First-principles data

Crystal & Space group & Theory & Energy of mixing from InN and AlN in the P63mc structure [meV/atom] \\
\hline
orthorhombic AlInN$_{2}$ & Pmc2$_{1}$ & DFT (r2SCAN) & 40.26 \\